At the PBEsol level, Si_As in tetragonal As1 Mn1 Pd5 (P4/mmm) (1 of 4 replaced) shows a substitutional energy of -0.8 eV.